First-principles data

Crystal & Space group & Functional & Re ε_r at 633 nm wavelength & Absorptive part ε_2 of the complex permittivity for 633 nm light \\
\hline
Zr5Al3C & P63/mcm, hexagonal & r²SCAN & -0.58 & 19 \\